First-principles data

According to r2SCAN, Bi$_3$(TeO$_6$)(BO$_3$) (space group P6$_3$, no. 173) (absolute temperature 300 K) has a frequency below which heat is carried (50%) of 34 cm-1 and a frequency below which heat is carried (90%) of 100 cm-1.
At the r2SCAN+rVV10 level, BaSnP$_2$Se$_8$ (space group P$\bar{3}$, no. 147) (absolute temperature 300 K) shows a frequency below which heat is carried (50%) of 34 cm-1 and a frequency below which heat is carried (90%) of 163 cm-1.
At the r2SCAN level, TlPrMo2O8 (space group P4/nnc) (at 300 K) shows a frequency below which heat is carried (50%) of 82 cm-1 and a frequency below which heat is carried (90%) of 309 cm-1.
According to r2SCAN+U, cobalt aluminum oxide (space group Fd$\bar{3}$m, no. 227) (absolute temperature 600 K) has a frequency below which heat is carried (50%) of 113 cm-1 and a frequency below which heat is carried (90%) of 334 cm-1.
According to r2SCAN, digold trioxide (space group Fdd2, no. 43) (absolute temperature 600 K) has a frequency below which heat is carried (50%) of 60 cm-1 and a frequency below which heat is carried (90%) of 131 cm-1.
According to r2SCAN+rVV10, SnB$_2$O$_3$F$_2$ (space group P31m, no. 157) (absolute temperature 300 K) has a frequency below which heat is carried (50%) of 60 cm-1 and a frequency below which heat is carried (90%) of 530 cm-1.
At the r2SCAN level, ZnGaAlSe4 (space group I-4) (at 300 K) shows a frequency below which heat is carried (50%) of 42 cm-1 and a frequency below which heat is carried (90%) of 72 cm-1.
At the r2SCAN level, 15R-SiC (space group R3m) (at 300 K) shows a frequency below which heat is carried (50%) of 179 cm-1 and a frequency below which heat is carried (90%) of 362 cm-1.